First-principles data

We ran evGW0@PBEsol on a two-dimensional crystal of Bi2S2Te (R3m) (2 layers thick) and found that its calculated bandgap is 0.86 eV.